[r2SCAN+rVV10] V(110) on HfO2(210) (polar orthorhombic hafnia structure) (remark: this method failed a lab check: a work of adhesion's change between two substrates): work of separation = 2.16 J/m^2, min(W_sep, 2γ_metal) = 2.16 J/m^2, equilibrium wetting angle θeq = 105 deg
[r2SCAN+rVV10] CdO(100)/Y₂Ti₂O₇(100): work of separation = 0.860 J/m^2, shortest interatomic distance across the interface = 1.92 Å, potential step due to the interface dipole = -1.02 eV